According to r²SCAN+rVV10 on rescaled PBEsol geometries, adsorbed atomic S on the (111) surface of Pt [Fm-3m] (unreconstructed, with the A step (close-packed, with a square microfacet), on the vicinal (557) surface with terraces 13.6 Å wide, one S per 8.3 Å of step) (remark: not checked against measurements) has a binding energy to the step (from its best terrace site to its best step site, positive if it gathers at steps) of 0.12 eV, a change in the step energy per length (on moving the S from the terrace to the step) of -14 meV/Å, a log10 of the ratio of its best step site's occupancy to its best terrace site's (dilute Boltzmann estimate at 25 °C) of 2.0, a log10 of the ratio of its best step site's occupancy to its best terrace site's (dilute Boltzmann estimate at 200 °C) of 1.3 and a log10 of the ratio of its best step site's occupancy to its best terrace site's (dilute Boltzmann estimate at 400 °C) of 0.9.

At the RPBE on rescaled PBEsol geometries level, the solute element Mn at the (111)-oriented free surface of copper (Cu) [Fm$\bar{3}$m] (close-packed A step (square microfacet), unreconstructed vicinal (557) surface, terrace width 12.4 Å, one Mn per 7.6 Å of step length) (remark: not checked against measurements; the binding is too near zero to tell its sign) shows a binding energy to the step (from its best terrace site to its best step site, positive if it gathers at steps) of 0.04 eV, a change in the step energy per length (on moving the Mn from the terrace to the step) of -5 meV/Å, a log10 of the ratio of its best step site's occupancy to its best terrace site's (dilute Boltzmann estimate at 25 °C) of 0.7, a log10 of the ratio of its best step site's occupancy to its best terrace site's (dilute Boltzmann estimate at 200 °C) of 0.4 and a log10 of the ratio of its best step site's occupancy to its best terrace site's (dilute Boltzmann estimate at 400 °C) of 0.3.

At the GGA-PBEsol level, the solute element Au at the (111)-oriented free surface of nickel (Ni) [Fm$\bar{3}$m] (unreconstructed stepped (332) slab, type-B close-packed step edge with a triangular microfacet, terraces 11.3 Å across, 7.3 Å of step per Au atom) (remark: not checked against measurements) shows a binding energy to the step (from its best terrace site to its best step site, positive if it gathers at steps) of 0.21 eV, a change in the step energy per length (on moving the Au from the terrace to the step) of -29 meV/Å, a log10 of the ratio of its best step site's occupancy to its best terrace site's (dilute Boltzmann estimate at 25 °C) of 3.5, a log10 of the ratio of its best step site's occupancy to its best terrace site's (dilute Boltzmann estimate at 200 °C) of 2.2 and a log10 of the ratio of its best step site's occupancy to its best terrace site's (dilute Boltzmann estimate at 400 °C) of 1.6.

At the r²SCAN+rVV10 on rescaled PBEsol geometries level, the F adatom on the (110) surface of molybdenum (Mo) [Im$\bar{3}$m] (F line density of one atom per 8.1 Å of ledge, unreconstructed vicinal (5 4 $\bar{1}$) face with ledges along [1$\bar{1}$1] and terraces 11.5 Å across) (remark: not checked against measurements) shows a binding energy to the step (from its best terrace site to its best step site, positive if it gathers at steps) of 0.66 eV, a change in the step energy per length (on moving the F from the terrace to the step) of -81 meV/Å, a log10 of the ratio of its best step site's occupancy to its best terrace site's (dilute Boltzmann estimate at 25 °C) of 11.2, a log10 of the ratio of its best step site's occupancy to its best terrace site's (dilute Boltzmann estimate at 200 °C) of 7.1 and a log10 of the ratio of its best step site's occupancy to its best terrace site's (dilute Boltzmann estimate at 400 °C) of 5.0.

According to RPBE on rescaled PBEsol geometries, the C adatom on the (0001) surface of elemental ruthenium (Ru) [P6$_3$/mmc] (unreconstructed, B-type step (close-packed, triangular microfacet) on the vicinal (01$\bar{1}$9) surface, mean terrace width 10.5 Å, alternating A and B steps, one C per 8.1 Å of step edge) (remark: not checked against measurements) has a binding energy to the step (from its best terrace site to its best step site, positive if it gathers at steps) of -0.25 eV, a change in the step energy per length (on moving the C from the terrace to the step) of 31 meV/Å, a log10 of the ratio of its best step site's occupancy to its best terrace site's (dilute Boltzmann estimate at 25 °C) of -4.2, a log10 of the ratio of its best step site's occupancy to its best terrace site's (dilute Boltzmann estimate at 200 °C) of -2.7 and a log10 of the ratio of its best step site's occupancy to its best terrace site's (dilute Boltzmann estimate at 400 °C) of -1.9.

According to GGA-PBEsol, the solute Cu on the (110) surface of W [Im-3m] (unreconstructed, with the step along [1-11], on the vicinal (5 4 -1) surface with terraces 11.6 Å wide, one Cu per 8.2 Å of step) (remark: not checked against measurements) has a binding energy to the step (from its best terrace site to its best step site, positive if it gathers at steps) of 0.54 eV, a change in the step energy per length (on moving the Cu from the terrace to the step) of -66 meV/Å, a log10 of the ratio of its best step site's occupancy to its best terrace site's (dilute Boltzmann estimate at 25 °C) of 9.1, a log10 of the ratio of its best step site's occupancy to its best terrace site's (dilute Boltzmann estimate at 200 °C) of 5.8 and a log10 of the ratio of its best step site's occupancy to its best terrace site's (dilute Boltzmann estimate at 400 °C) of 4.0.

At the r²SCAN+rVV10 on rescaled PBEsol geometries level, adsorbed atomic Cl on the (111) surface of Ag [Fm-3m] (unreconstructed, with the A step (close-packed, with a square microfacet), on the vicinal (557) surface with terraces 14.1 Å wide, one Cl per 8.6 Å of step) (remark: not checked against measurements) shows a binding energy to the step (from its best terrace site to its best step site, positive if it gathers at steps) of 0.14 eV, a change in the step energy per length (on moving the Cl from the terrace to the step) of -16 meV/Å, a log10 of the ratio of its best step site's occupancy to its best terrace site's (dilute Boltzmann estimate at 25 °C) of 2.4, a log10 of the ratio of its best step site's occupancy to its best terrace site's (dilute Boltzmann estimate at 200 °C) of 1.5 and a log10 of the ratio of its best step site's occupancy to its best terrace site's (dilute Boltzmann estimate at 400 °C) of 1.0.

At the r²SCAN+rVV10 on rescaled PBEsol geometries level, the solute element Cd at the (111)-oriented free surface of palladium (Pd) [Fm$\bar{3}$m] (unreconstructed stepped (332) slab, type-B close-packed step edge with a triangular microfacet, terraces 12.7 Å across, 8.2 Å of step per Cd atom) (remark: not checked against measurements; run without spin, though the metal is nearly magnetic) shows a binding energy to the step (from its best terrace site to its best step site, positive if it gathers at steps) of 0.16 eV, a change in the step energy per length (on moving the Cd from the terrace to the step) of -19 meV/Å, a log10 of the ratio of its best step site's occupancy to its best terrace site's (dilute Boltzmann estimate at 25 °C) of 2.7, a log10 of the ratio of its best step site's occupancy to its best terrace site's (dilute Boltzmann estimate at 200 °C) of 1.7 and a log10 of the ratio of its best step site's occupancy to its best terrace site's (dilute Boltzmann estimate at 400 °C) of 1.2.